DFT results

According to SCAN, ScAsO3 in R3m has a calculated E_gap of 4.48 eV.

At the r2SCAN level, ordered Al0.25Ga0.75P0.5Sb0.5 in C2 (biaxial ε∥ = -3%, (100) plane) shows a static dielectric constant κ of 12.9.

According to MEAM (force field), Ti3Pt in Pm-3n (at 1.5 GPa) has a lowest zone-centre optic mode frequency (negative when imaginary) of 107.5 cm^-1.

At the PBEsol0 level, Cu2MgGeTe4 in I-4 shows an atomic volume of 27.7 Å^3/atom.

At the PBEsol level, CaMgTl2BrCl5 in P1 (under 2 GPa) shows a lowest zone-centre optic mode frequency (negative when imaginary) of 24.69 cm^-1, a mean electronic dielectric constant ε∞ of 3.987 and an orientationally averaged refractive index in the long-wavelength limit of 1.997.

According to BLYP, AgSbSn2 in P4/mmm has an atomic volume of 27.7 Å^3/atom.

At the r2SCAN+rVV10 level, Ta4NiPd5 in Cmmm shows an atomic volume of 15.3 Å^3/atom.

According to HSE06, Ca2Co3Pt in R-3m (remark: doubtful: the run may have ended in a false, metastable or unconverged electronic or spin state) has a net magnetization of 0.87 Bohr magnetons per atom.